With DFT-PBEsol, we obtain for RhPt3 (space group #123) a density of 19.51 g/cm³, a mean distance to the nearest neighbour of 2.715 Å, a lattice constant a of 2.745 Å, a lattice constant c of 7.773 Å and a mean distance from the Rh site to its 12 nearest neighbours of 2.718 Å.
Calculations on Rb2LiBi (space group #63) (under biaxial strain of -2% in the (001) plane) with DFT-r2SCAN yield an energy relative to the unstrained cell of 2.621 meV/atom and a mean in-plane stress, positive in tension of -0.519 GPa.
Calculations on Cs2CuAuCl6 (space group I4/mmm) with DFT-HSE06 yield an energy of formation of -1.2 eV/atom.
In experiments on unstrained PtCu3 (disordered fcc (A1), Fm-3m), the band gap is 0 eV (metallic, no gap). With DFT-r2SCAN, we obtain for PtCu3 (space group C2/m) (on the lattice of PtAu3) a calculated band gap of 0.0 eV.
With DFT-r2SCAN, we obtain for TaNiSi (space group P-62m) (on the lattice of ZrNiSi) a density of states within about 0.2 eV of the Fermi level of 0.803 states/eV per atom.
With DFT-r2SCAN, we obtain for Cu4TeSe5 (space group #87) a lowest optical phonon at the zone centre (negative if imaginary) of 63.08 cm⁻¹.
With DFT-HSE06, we obtain for Ge3S2Se (space group #63) (remark: doubtful: it includes the strain energy of another functional's geometry) an energy of formation of -0.1 eV/atom.
With DFT-r2SCAN, we obtain for Sc2InAlN4 (space group #12) (ε_[100] = -2.4%, uniaxial) a calculated band gap of 1.9 eV.
With DFT-HSE06, we obtain for MgCd5Te6 (space group #21) (under +4.5% shear between [010] and [001]) a mean distance to the nearest neighbour of 2.818 Å, a shortest distance from Cd to its first shell of neighbours of 2.831 Å and a longest distance from Cd to its first shell of neighbours of 2.854 Å.
Calculations on ZnBiI (space group #63) (ε_[001] = -0.8%, uniaxial) with r2SCAN+D3(BJ)-ATM yield a volume of 36 Å³/atom.
Calculations on Mg2AgInSe4 (space group Cm) with PET-MAD-S 1.6 (machine-learned potential) (remark: without LO-TO splitting) yield a top optical phonon of 306 cm-1.
Calculations on BaAs3 (space group #14) with DFT-HSE06 yield a volume of 29 Å³/atom.